Calculations on an As dopant on a Se site in monoclinic Cu2HgGeS3Se (Cm) (1 out of 4) with PET-OMat-S (machine-learned potential) yield a ΔE_sub of 0.76 eV.
Calculations on the (110) surface of Mg3La4Sc (P4/mmm) (11.0 Å film) with r2SCAN (remark: doubtful: the cells may differ in a second way, such as a distortion that only some of them made, so their differences needn't come from the stated change) yield a work function Φ of 2.88 eV.
Calculations on Sn substituting for V in VW2 (I4/mmm) (1 in 9) with r2SCAN yield a ΔE_sub of 2.37 eV.
Calculations on a (100)-oriented surface of tetragonal UNCl (P4/nmm) (15.3 Å slab) with PBEsol+SOC yield a max. atomic spin moment m_s of 1.627 μ_B and a largest orbital moment magnitude on any atom of 2.661 μ_B.
Calculations on HfTiPd4O12 (C2/m) with SevenNet-0 (machine-learned potential) yield a G_VRH of 50.15 GPa, a Young's modulus (Voigt–Reuss–Hill average) of 138.6 GPa, an ω_max(Γ) of the simulation cell of 640.7 cm-1, a mixing energy relative to TiPd2O6 and HfPd2O6 in the P-31m structure of 2.718 meV atom⁻¹, a Voigt-Reuss-Hill Poisson ratio ν_VRH of 0.382 and an aggregate compressional wave velocity V_P of 6.177 km/s.
With HSE06, we obtain for a neutral Li vacancy in cubic Li3BaNb4O12 (Im-3) (40-atom host supercell) an electronic DOS in a window of about ±0.4 eV centered on the Fermi energy of 0.108 states/eV per atom.
Calculations on a neutral Sb vacancy (next to 2 Ba, 3 Ga and 1 Sn) in monoclinic BaGaSnSb3 (P2_1/m) (24-atom supercell, elemental reference states) with r2SCAN yield a formation enthalpy of 1.67 eV.
Calculations on a (001)-oriented surface of orthorhombic BaCu2Se2 (10.6 Å slab) with PBEsol yield a VBM depth below vacuum of 2.98 eV.
With vdW-DF-cx, we obtain for a Zn dopant on a Ga site (4-fold site) in monoclinic Y2PdGa2 (C2/m) (with 12.5% zinc) an electronic DOS in a window of about ±0.4 eV centered on the Fermi energy of 0.760 states/eV per atom.
With LDA, we obtain for a (11-20)-oriented surface of trigonal In2Ga2AsSb3 (P3m1) (6.6 Å slab) an electron affinity (EA) of 4.54 eV.
Calculations on a neutral Ag vacancy (site 1 of 2) in rhombohedral Y4Ag3Ga (R-3m) (32-atom host supercell) with rMS-RPBEl yield an electronic DOS in a window of about ±0.4 eV centered on the Fermi energy of 0.789 states/eV per atom.
Calculations on cubic Ca4Cd3Ag (Im-3m) with HSE06 yield a B_0 of 32 GPa.